Simulation summary

- SiAsH (space group Pm): r2SCAN+rVV10 in-plane me* 0.18 m_e, electron DOS effective mass 0.40 m_e, conduction band effective density of states Nc at 300 K 6.5e+18 per cm³, gap to the next-higher conduction band 1.69 eV, hole effective mass 0.74 m_e, mh* (∥ layers) 1.1 m_e
- HgC10N2H8Br2 (space group Cmmm): r2SCAN+rVV10 in-plane me* 2.0 m_e, electron DOS effective mass 3.6 m_e, conduction band effective density of states Nc at 300 K 1.7e+20 per cm³, gap to the next-higher conduction band 1.14 eV, hole effective mass 1.3 m_e, mh* (∥ layers) 0.88 m_e
- V(SH)S (space group P21/m): r2SCAN+rVV10 in-plane me* 2.8 m_e, electron DOS effective mass 6.8 m_e, conduction band effective density of states Nc at 300 K 4.4e+20 per cm³, splitting between the lowest CB and the next like-spin CB 0.00 eV, hole effective mass 2.9 m_e, mh* (∥ layers) 2.3 m_e
- PaS2Cl (space group Cmcm): r2SCAN+rVV10 in-plane me* 4.9 m_e, electron DOS effective mass 16 m_e, conduction band effective density of states Nc at 300 K 1.6e+21 per cm³, gap to the next-higher conduction band 0.00 eV, hole effective mass 0.41 m_e, mh* (∥ layers) 0.29 m_e
- BiAgBr4 (space group P2/m): r2SCAN+rVV10 in-plane me* 0.45 m_e, electron DOS effective mass 0.69 m_e, conduction band effective density of states Nc at 300 K 1.5e+19 per cm³, gap to the next-higher conduction band 1.04 eV, hole effective mass 2.0 m_e, mh* (∥ layers) 1.9 m_e
- CuAsF5 (space group C2/c): r2SCAN+rVV10 in-plane me* 15 m_e, electron DOS effective mass 16 m_e, conduction band effective density of states Nc at 300 K 1.7e+21 per cm³, splitting between the lowest CB and the next like-spin CB 2.96 eV, hole effective mass 8.7 m_e, mh* (∥ layers) 8.2 m_e
- TiCl2 (space group Pc): r2SCAN+U+rVV10 in-plane me* 2.8 m_e, electron DOS effective mass 6.6 m_e, conduction band effective density of states Nc at 300 K 4.2e+20 per cm³, splitting between the lowest CB and the next like-spin CB 0.44 eV, hole effective mass 4.7 m_e, mh* (∥ layers) 3.1 m_e
- C14H14CdN6O3S2 (space group C2/c): r2SCAN+rVV10 in-plane me* 6.1 m_e, electron DOS effective mass 7.0 m_e, conduction band effective density of states Nc at 300 K 4.6e+20 per cm³, gap to the next-higher conduction band 0.00 eV, hole effective mass 17 m_e, mh* (∥ layers) 12 m_e
- UIn2I4Cl2 (space group C2/m): r2SCAN+rVV10 in-plane me* 5.3 m_e, electron DOS effective mass 3.1 m_e, conduction band effective density of states Nc at 300 K 1.3e+20 per cm³, splitting between the lowest CB and the next like-spin CB 0.04 eV, energy separation to the opposite-spin conduction band minimum 0.86 eV, hole effective mass 8.0 m_e
- CuAsBrCl6 (space group P1): r2SCAN+rVV10 in-plane me* 6.4 m_e, electron DOS effective mass 8.2 m_e, conduction band effective density of states Nc at 300 K 5.9e+20 per cm³, splitting between the lowest CB and the next like-spin CB 1.67 eV, hole effective mass 5.9 m_e, mh* (∥ layers) 5.8 m_e
- MnPdBr6 (space group C2/m): r2SCAN+U+rVV10 in-plane me* 0.62 m_e, electron DOS effective mass 1.5 m_e, conduction band effective density of states Nc at 300 K 4.5e+19 per cm³, splitting between the lowest CB and the next like-spin CB 0.27 eV, hole effective mass 2.1 m_e, mh* (∥ layers) 1.4 m_e
- TcAgCl5 (space group P-1): r2SCAN+rVV10 in-plane me* 0.98 m_e, electron DOS effective mass 4.7 m_e, conduction band effective density of states Nc at 300 K 2.6e+20 per cm³, splitting between the lowest CB and the next like-spin CB 0.12 eV, hole effective mass 2.9 m_e, mh* (∥ layers) 2.5 m_e